Computed values

intermediate in the insertion channel leading to Hf(SiCl2F)F3 in the gas-phase HfF4 + SiCl2 reaction, on the singlet surface, new bonds made with the old ones still present by ωB97X-D3(BJ) → entropy at 298 K and 1 bar relative to the separated reactants -163.2 J/(mol K), Hf-Cl distance (additional bond between the two reactants) 2.67 Å, Hf-Cl Mayer bond order (additional bond between the two reactants) 0.40, total Hirshfeld charge on the first reactant's atoms -0.16 e
the reactant complex of the gas-phase ligand exchange Al(CH3)2Cl + SiH3N(CH3)2 → Al(N(CH3)2)(CH3)Cl + SiH3CH3, singlet by ωB97X-D3(BJ) → entropy at 298 K and 1 bar relative to the separated reactants -200.7 J/(mol K), total Hirshfeld charge on the first reactant's atoms -0.29 e
reactant-side complex (MoOF4 + HOSiH2OSiH2OH → MoO(OSiH2OSiH2OH)F3 + HF, gas phase), singlet; path: proton relay through the neighboring OH; second reactant: a molecular model of a pair of neighbouring silanols; surface modeled: silica by ωB97X-D3(BJ) → entropy at 298 K and 1 bar relative to the separated reactants -176.4 J/(mol K), total Hirshfeld charge on the first reactant's atoms -0.07 e
post-reactive complex for Al(CH3)3 + SiH(NH2)3 → AlH(CH3)2 + Si(CH3)(NH2)3 (gas phase), singlet; second reactant: a molecular model of a hydride on nitride; surface modeled: silicon nitride by ωB97X-D3(BJ) → entropy at 298 K and 1 bar relative to the separated reactants -180.7 J/(mol K), Al-N distance (additional bond between the two reactants) 2.05 Å, Al-N Mayer bond order (additional bond between the two reactants) 0.52, total Hirshfeld charge on the first reactant's atoms -0.16 e
an intermediate of the gas-phase ligand exchange NbBr5 + Al(CH3)2Cl → NbBr4Cl + Al(CH3)2Br, singlet, with both the old and the new bonds by ωB97X-D3(BJ) → entropy at 298 K and 1 bar relative to the separated reactants -184.4 J/(mol K), total Hirshfeld charge on the first reactant's atoms 0.09 e
reactant complex of the gas-phase reaction Hf(N(CH3)2)3Cp + SiH3OH → Hf(N(CH3)2)3(OSiH3) + CpH, singlet; second reactant: a molecular model of a lone silanol, in its smallest model; surface modeled: silica by ωB97X-D3(BJ) → entropy at 298 K and 1 bar relative to the separated reactants -225.7 J/(mol K), N-Si distance (additional bond between the two reactants) 1.98 Å, N-Si Mayer bond order (additional bond between the two reactants) 0.62, total Hirshfeld charge on the first reactant's atoms 0.14 e
post-reaction complex of the ligand exchange MoO2Br2 + SiH(CH3)3 → MoH(O)2Br + SiBr(CH3)3 in the gas phase, S = 0 by ωB97X-D3(BJ) → entropy at 298 K and 1 bar relative to the separated reactants -155.6 J/(mol K), total Hirshfeld charge on the first reactant's atoms -0.12 e
reactant complex of the gas-phase reaction HfCpCl3 + Si(O)(OSiH3)2 → Hf(OSiCl(OSiH3)2)CpCl2, singlet; second reactant: a molecular model of a silanone, which is an Si=O; surface modeled: silica by ωB97X-D3(BJ) → entropy at 298 K and 1 bar relative to the separated reactants -216.6 J/(mol K), Hf-O distance (additional bond between the two reactants) 2.19 Å, Hf-O Mayer bond order (additional bond between the two reactants) 0.42, total Hirshfeld charge on the first reactant's atoms 0.27 e
post-reaction complex of the ligand exchange VOCl3 + BH3 → VH(O)Cl2 + BH2Cl in the gas phase, S = 0 by ωB97X-D3(BJ) → entropy at 298 K and 1 bar relative to the separated reactants -147.6 J/(mol K), V-B distance (additional bond between the two reactants) 2.19 Å, V-B Mayer bond order (additional bond between the two reactants) 0.49, V-H distance (additional bond between the two reactants) 1.79 Å, V-H Mayer bond order (additional bond between the two reactants) 0.36, total Hirshfeld charge on the first reactant's atoms 0.01 e
post-reaction complex of the ligand exchange PtF6 + AlCl3 → PtClF5 + AlCl2F in the gas phase, on the triplet surface by ωB97X-D3(BJ) → entropy at 298 K and 1 bar relative to the separated reactants -136.6 J/(mol K), F-Al distance (additional bond between the two reactants) 1.77 Å, F-Al Mayer bond order (additional bond between the two reactants) 0.72, F-Cl distance (additional bond between the two reactants) 4.13 Å, F-Cl Mayer bond order (additional bond between the two reactants) 0.13, total Hirshfeld charge on the first reactant's atoms -0.43 e
gas-phase RuF5 + SiCl3 abstraction product complex before separation into RuF4 and SiCl3F, quintet by ωB97X-D3(BJ) → entropy at 298 K and 1 bar relative to the separated reactants -153.1 J/(mol K), Ru-Cl distance (additional bond between the two reactants) 2.71 Å, Ru-Cl Mayer bond order (additional bond between the two reactants) 0.35, total Hirshfeld charge on the first reactant's atoms -0.34 e, net spin population on the first reactant's atoms 3.88
pre-reactive complex for gas-phase ligand exchange between InCl3 and Al(CH3)3 to form In(CH3)Cl2 and Al(CH3)2Cl, S = 0 by ωB97X-D3(BJ) → entropy at 298 K and 1 bar relative to the separated reactants -132.7 J/(mol K), total Hirshfeld charge on the first reactant's atoms -0.24 e
reactant complex of the gas-phase reaction HfCp2Cl2 + Si(OH)(CH3)(OSiH3)2 → Hf(OSi(CH3)(OSiH3)2)CpCl2 + CpH, singlet; second reactant: a molecular model of a silanol beside a methyl; surface modeled: a low-k organosilicate by ωB97X-D3(BJ) → entropy at 298 K and 1 bar relative to the separated reactants -200.8 J/(mol K), total Hirshfeld charge on the first reactant's atoms 0.06 e
product complex of the gas-phase reaction Hf(MeCp)2(CH3)2 + HOSiH2OSiH2OH → Hf(OSiH2OSiH2OH)(MeCp)(CH3)2 + MeCpH, singlet; second reactant: a molecular model of a pair of neighbouring silanols; surface modeled: silica; MeCpH: 1-methylcyclopentadiene by ωB97X-D3(BJ) → entropy at 298 K and 1 bar relative to the separated reactants -189.2 J/(mol K), Hf-O distance (additional bond between the two reactants) 2.45 Å, Hf-O Mayer bond order (additional bond between the two reactants) 0.27, total Hirshfeld charge on the first reactant's atoms 0.19 e
the product complex of the gas-phase ligand exchange AlH(CH3)2 + SiCl4 → AlH(CH3)Cl + SiCl3CH3, singlet by ωB97X-D3(BJ) → entropy at 298 K and 1 bar relative to the separated reactants -152.6 J/(mol K), Al-Cl distance (additional bond between the two reactants) 2.55 Å, Al-Cl Mayer bond order (additional bond between the two reactants) 0.33, total Hirshfeld charge on the first reactant's atoms 0.03 e
reactant complex of the gas-phase reaction Ru(tmm)(CO)2 + SiH3NHSiH3 → RuH(N(SiH3)2)(tmm)(CO)2, singlet; second reactant: a molecular model of an imide bridge; surface modeled: silicon nitride; tmm: trimethylenemethane by ωB97X-D3(BJ) → entropy at 298 K and 1 bar relative to the separated reactants -201.2 J/(mol K), Ru-Si distance (additional bond between the two reactants) 2.49 Å, Ru-Si Mayer bond order (additional bond between the two reactants) 0.55, Ru-H distance (additional bond between the two reactants) 1.66 Å, Ru-H Mayer bond order (additional bond between the two reactants) 0.45, total Hirshfeld charge on the first reactant's atoms 0.10 e